Computed values

Crystal, Space group, Method, Remark, Result
Sr3CaAg8, No. 5, optPBE-vdW, doubtful: it includes the strain energy of another functional's geometry, enthalpy of formation -0.3 eV per atom
SnSb2Te4, No. 166, hybrid DFT (HSE06), -, computed largest gap near EF 0.400 eV; computed gap between the highest occupied and lowest unoccupied levels 0.400 eV